| crystal | space group | case | functional | remark | result |
|---|---|---|---|---|---|
| monoclinic ZrO2 | P2_1/c, #14 | Ru substituting for Zr (Ru_Zr), spin magnetic moments of 2 and 1 μB in charge states 0 and -1, respectively | DD-r2SCAN | - | transition level ε(−/0) measured from the VBM 3.14 eV; transition level ε(−/0) measured down from the CBM 2.87 eV |
| rock salt MgO | - | interstitial Pt (Pt_i) | DD-RSH-CAM | a lower state may be missing; spin-orbit coupling matters here, and is left out; less sure for a partly filled d or f shell; a charge may not be stable; the host's gap may be too wide; this method missed its lab check | transition level ε(+/2+) measured from the VBM 3.97 eV; transition level ε(+/2+) measured down from the CBM 4.56 eV; transition level ε(0/+) measured from the VBM 4.08 eV; transition level ε(0/+) measured down from the CBM 4.44 eV |
| tetragonal Ge1 Si3 | P-4m2, #115 | interstitial Ta (Ta_i), alloy with ordered site occupancies | HSE06 | a lower state may be missing; spin-orbit coupling matters here, and is left out; less sure for a partly filled d or f shell; a charge may not be stable; this method missed its lab check | transition level ε(+/2+) measured from the VBM 0.26 eV; transition level ε(+/2+) measured down from the CBM 0.66 eV |
| wurtzite ZnO | P6_3mc, #186 | interstitial C (C_i) | r2SCAN with HSE06 band edges | a lower state may be missing; the host's gap may be too narrow | transition level ε(+/2+) measured from the VBM 1.48 eV; transition level ε(+/2+) measured down from the CBM 1.07 eV |
| Au adsorbed on free-standing single-layer InSe | - | - | dielectric-dependent range-separated hybrid r2SCAN | such values missed their lab check | transition level ε(0/+) measured from the VBM 1.75 eV; transition level ε(0/+) measured down from the CBM 1.43 eV; ε(+1/0) − E_vac -5.20 eV; transition level ε(−/0) measured from the VBM 2.47 eV; transition level ε(−/0) measured down from the CBM 0.71 eV; ε(0/-1) − E_vac -4.47 eV |
| 3C-SiC | F-43m, #216 | K substituting for C (K_C) | HSE06 | a less sure level | transition level ε(3+/4+) measured from the VBM 0.59 eV; transition level ε(3+/4+) measured down from the CBM 1.64 eV; transition level ε(2+/3+) measured from the VBM 1.33 eV; transition level ε(2+/3+) measured down from the CBM 0.90 eV; transition level ε(+/2+) measured from the VBM 1.62 eV; transition level ε(+/2+) measured down from the CBM 0.60 eV |
| monoclinic Ga1 In1 O4 Zn1 | P2/m, #10 | H–Sn defect pair (H_i–Sn_Ga), cation-ordered structure, total magnetic moment 1 μB for q = +1 and 0 μB for q = 0, metastable configuration at q = +1 | HSE06 | one charge is never the lowest (negative U); the pair isn't bound at some charges | transition level ε(0/+) measured from the VBM 1.27 eV; transition level ε(0/+) measured down from the CBM 1.75 eV |
| diamond cubic Si | Fd-3m | Zn on Si's site next to interstitial Ni, net spin 2 μB at charge 0 and 1 μB at charge -1 | HSE06 | the spin is unsure | transition level ε(−/0) measured from the VBM 0.63 eV; transition level ε(−/0) measured down from the CBM 0.51 eV |
| amorphous In2O3 with one O atom replaced by N | - | on the site of a host O formerly bound to In (2.15 Å), In (2.17 Å), In (2.20 Å) and In (2.33 Å) | r2SCAN | a learned potential made the glass; not checked against measurements, and a related check on crystals missed; one site in one model | transition level ε(−/+) measured from the VBM 0.59 eV |
| substitutional Hf on the W site next to S vacancy in freestanding 2H-WS2 monolayer | - | - | r2SCAN+rVV10 | such values missed their lab check | transition level ε(−/0) measured from the VBM 0.69 eV; transition level ε(−/0) measured down from the CBM 1.29 eV; ε(0/-1) − E_vac -5.27 eV; transition level ε(2−/−) measured from the VBM 1.70 eV; transition level ε(2−/−) measured down from the CBM 0.27 eV; ε(-1/-2) − E_vac -4.25 eV |
| a-In-Ga-O (In:Ga = 1:2) containing an O_i defect | - | at a site where it rests at charge 0 as a peroxide ion, with O bonded to Ga at 2.01 Å, Ga at 2.10 Å, In at 2.45 Å, and O bonded to Ga at 1.94 Å, In at 2.33 Å | r2SCAN | a learned potential made the glass; not checked against measurements, and a related check on crystals missed; one site in one model | transition level ε(2−/0) measured from the VBM 0.88 eV |
| wurtzite InN | P6_3mc, #186 | interstitial Ru (Ru_i) | r2SCAN with HSE06 band edges + a hydrogenic model with r2SCAN's band mass | an unsure finite-size correction; a lower state may be missing; less sure for a partly filled d or f shell; this method missed its lab check | transition level ε(+/2+) measured from the VBM 0.66 eV; transition level ε(+/2+) measured down from the CBM 0.02 eV; transition level ε(0/+) measured from the VBM 0.67 eV; transition level ε(0/+) measured down from the CBM 0.01 eV |
| tetragonal BaTiO3 | P4mm | interstitial Cl | HSE06 | the perfect host is probably unstable at 0 K; a lower state may be missing; the guest may have taken a host atom's site; the host's gap is unsure; this method missed its lab check | transition level ε(−/+) measured from the VBM 2.39 eV; transition level ε(−/+) measured down from the CBM 0.97 eV |
| N_O defect in a-In-Ga-Zn-O with a cation ratio of In:Ga:Zn = 10:1:1 | - | local environment of the original O: three In–O bonds (2.08, 2.11, 2.52 Å), one Zn–O bond (2.09 Å) | r2SCAN | a learned potential made the glass; not checked against measurements, and a related check on crystals missed; one site in one model; may include the glass's own relaxation | transition level ε(−/+) measured from the VBM 0.68 eV |
| α-Al2O3 | - | O–Si defect pair (O_i–Si_Al), lowest-energy configuration for each charge state | HSE06 | not checked against measurements | transition level ε(3−/−) measured from the VBM 7.38 eV; shift per unit pressure of the (-1/-3) defect level measured from the valence band edge, E_T − E_V 43 meV/GPa; pressure dependence of the (-1/-3) level depth below E_C, d(E_C − E_T)/dP 8 meV/GPa |
| a vacancy of Se beside a vacancy of Se in the same plane in free-standing monolayer SnSe (puckered) | - | - | dielectric-dependent range-separated hybrid r2SCAN | one charge is never the lowest in HSE06 (negative U); such values missed their lab check | transition level ε(−/0) measured from the VBM 1.46 eV; transition level ε(−/0) measured down from the CBM 0.73 eV; ε(0/-1) − E_vac -3.62 eV |
| alpha-quartz SiO2 | - | Re substituting for Si (Re_Si) | r2SCAN with HSE06 band edges | spin-orbit coupling matters here, and is left out; less sure for a partly filled d or f shell; a charge may not be stable; an unsure finite-size correction; the host's gap may be too narrow | transition level ε(3−/2−) measured from the VBM 7.78 eV; transition level ε(3−/2−) measured down from the CBM 0.01 eV |
| monoclinic HfO2 | - | vanadium substituting for Hf, spin magnetic moments of 1 and 2 μB in charge states 0 and -1, respectively | HSE06 | - | transition level ε(−/0) measured from the VBM 2.47 eV; transition level ε(−/0) measured down from the CBM 3.25 eV |
| in-layer W interstitial in free-standing 2H Janus WSSe monolayer | - | - | r2SCAN+rVV10 | the same atoms are lower as another defect; a charge between them is left out, and may be lower; such values missed their lab check | transition level ε(2−/0) measured from the VBM 2.09 eV; transition level ε(2−/0) measured down from the CBM -0.24 eV; ε(0/-2) − E_vac -3.57 eV |
| β-MoSi2 | - | interstitial B (B_i) | HSE06 | an unsure finite-size correction; a lower state may be missing; a charge may not be stable; this method missed its lab check | transition level ε(2+/3+) measured from the VBM 0.32 eV; transition level ε(2+/3+) measured down from the CBM 0.22 eV; transition level ε(+/2+) measured from the VBM 0.37 eV; transition level ε(+/2+) measured down from the CBM 0.16 eV; transition level ε(−/+) measured from the VBM 0.47 eV; transition level ε(−/+) measured down from the CBM 0.07 eV |
| Ag_Sn in free-standing monolayer SnO | - | - | dielectric-dependent range-separated hybrid r2SCAN | the defect holds the carrier little better than the perfect sheet does; an unsure charge correction; such values missed their lab check | transition level ε(+/2+) measured from the VBM 0.21 eV; transition level ε(+/2+) measured down from the CBM 5.41 eV; ε(+2/+1) − E_vac -6.85 eV |
| alpha-GaN | - | interstitial F (F_i) | r2SCAN with HSE06 band edges + a polaron self-interaction correction | a lower state may be missing; a charge may not be stable; the host's gap may be too narrow | transition level ε(0/+) measured from the VBM 0.59 eV; transition level ε(0/+) measured down from the CBM 2.62 eV; transition level ε(−/0) measured from the VBM 0.69 eV; transition level ε(−/0) measured down from the CBM 2.52 eV |
| Se vacancy in freestanding monolayer GaSe | - | - | r2SCAN+rVV10 | such values missed their lab check | transition level ε(−/0) measured from the VBM 1.94 eV; transition level ε(−/0) measured down from the CBM 0.65 eV; ε(0/-1) − E_vac -4.14 eV; transition level ε(2−/−) measured from the VBM 2.67 eV; transition level ε(2−/−) measured down from the CBM -0.08 eV; ε(-1/-2) − E_vac -3.41 eV |
| rhombohedral YOF | - | Gd substituting for Y (Gd_Y) | DD-RSH-CAM | the carriers may be the host's own; a charge may not be stable; the host's gap may be too wide; 4f levels left out | transition level ε(−/0) measured from the VBM 7.53 eV; transition level ε(−/0) measured down from the CBM 0.99 eV |
| Au atom adsorbed on the surface of a freestanding 1T-SnSe2 monolayer | - | - | rev-vdW-DF2 | depends on the cell's size; such values missed their lab check | transition level ε(−/0) measured from the VBM 0.81 eV; transition level ε(−/0) measured down from the CBM -0.09 eV; ε(0/-1) − E_vac -5.37 eV |
| fluorite CaF2 | - | S substituting for F (S_F) | G₀W₀@r2SCAN + r2SCAN relaxation energies | a charge may not be stable; the host's gap may be too narrow; not converged with the cell's size; not checked against measurements | transition level ε(+/2+) measured from the VBM 3.79 eV |
| hafnon (HfSiO4) | - | Zn substituting for Hf (Zn_Hf), lowest-energy configuration for each charge state | HSE06 | not checked against measurements | transition level ε(2−/0) measured from the VBM 1.21 eV; shift per unit pressure of the (0/-2) defect level measured from the valence band edge, E_T − E_V -1 meV/GPa; pressure dependence of the (0/-2) level depth below E_C, d(E_C − E_T)/dP 26 meV/GPa |
| substitutional Zr on the Mo site next to Te vacancy in freestanding 2H-MoTe2 monolayer | - | - | r2SCAN+rVV10 + spin-orbit coupling | its spin or shape changed in this method; such values missed their lab check | transition level ε(0/+) measured from the VBM -0.13 eV; transition level ε(0/+) measured down from the CBM 1.17 eV; ε(+1/0) − E_vac -5.08 eV; transition level ε(−/0) measured from the VBM 0.30 eV; transition level ε(−/0) measured down from the CBM 0.74 eV; ε(0/-1) − E_vac -4.65 eV |
| wurtzite AlN | P6_3mc, #186 | interstitial Zn (Zn_i) | HSE06 | a lower state may be missing; a charge may not be stable; the host's gap may be too narrow; this method missed its lab check | transition level ε(−/0) measured from the VBM 5.60 eV; transition level ε(−/0) measured down from the CBM 0.00 eV |
| cubic BAs | F-43m, #216 | interstitial Ru (Ru_i) | r2SCAN with HSE06 band edges | a lower state may be missing; less sure for a partly filled d or f shell | transition level ε(0/+) measured from the VBM 0.51 eV; transition level ε(0/+) measured down from the CBM 1.32 eV; transition level ε(−/0) measured from the VBM 1.68 eV; transition level ε(−/0) measured down from the CBM 0.14 eV |
| rutile GeO2 | P4_2/mnm, #136 | interstitial W (W_i) | DD-RSH-CAM | a lower state may be missing; the guest may have taken a host atom's site; spin-orbit coupling matters here, and is left out; less sure for a partly filled d or f shell; an unsure finite-size correction; the host's gap may be too wide; this method missed its lab check | transition level ε(5+/6+) measured from the VBM 2.10 eV; transition level ε(5+/6+) measured down from the CBM 3.13 eV |
| 2H-WSe2 | P6_3/mmc, #194 | F substituting for Se (F_Se) | HSE06 | a charge may not be stable; this method missed its lab check | transition level ε(−/0) measured from the VBM 1.41 eV; transition level ε(−/0) measured down from the CBM 0.11 eV |